Ag2In6Sn in C2/m by DFT (r2SCAN) => L* value 91, a* (CIELAB colour) 1, CIE 1976 b* coordinate 1, colour coordinate C* (CIELAB) 1
Mo<sub>6</sub>ZnSi in Pm-3 by DFT (r2SCAN) => L* value 81, a* (CIELAB colour) -1, CIE 1976 b* coordinate 1, colour coordinate C* (CIELAB) 2
Dy<sub>2</sub>Tl in Pmmn by DFT (r2SCAN) => L* value 76, a* (CIELAB colour) 0.00, CIE 1976 b* coordinate 5, colour coordinate C* (CIELAB) 5
PdPtZnIn in F-43m by DFT (r2SCAN) => L* value 79, a* (CIELAB colour) 8, CIE 1976 b* coordinate 22, colour coordinate C* (CIELAB) 24
CaLa2MgIr in P4/mmm by DFT (r2SCAN) => L* value 80, a* (CIELAB colour) -5, CIE 1976 b* coordinate 8, colour coordinate C* (CIELAB) 10
Sc<sub>3</sub>Ir<sub>2</sub>Sn<sub>3</sub> in P-62m by DFT (r2SCAN) => L* value 76, a* (CIELAB colour) 3, CIE 1976 b* coordinate 1, colour coordinate C* (CIELAB) 3
BaCaPt<sub>8</sub>B<sub>2</sub> in P6/mmm by DFT (r2SCAN) => L* value 79, a* (CIELAB colour) 1, CIE 1976 b* coordinate 4, colour coordinate C* (CIELAB) 5
Y<sub>5</sub>Rh<sub>4</sub>Pt in P4/mmm by DFT (r2SCAN) => L* value 74, a* (CIELAB colour) 5, CIE 1976 b* coordinate 14, colour coordinate C* (CIELAB) 15
Y<sub>8</sub>Rh<sub>3</sub>Pt<sub>2</sub> in Cmmm by DFT (r2SCAN) => L* value 76, a* (CIELAB colour) 1, CIE 1976 b* coordinate 14, colour coordinate C* (CIELAB) 14
Sc<sub>5</sub>Rh<sub>4</sub>In in P4/mmm by DFT (r2SCAN) => L* value 73, a* (CIELAB colour) 5, CIE 1976 b* coordinate 10, colour coordinate C* (CIELAB) 11
LaCu2Zn in Pnma by DFT (r2SCAN) => L* value 82, a* (CIELAB colour) -1, CIE 1976 b* coordinate 4, colour coordinate C* (CIELAB) 4
SrSn3Sb4 in Pnma by r²SCAN+rVV10 => L* value 78, a* (CIELAB colour) -1, CIE 1976 b* coordinate -3, colour coordinate C* (CIELAB) 3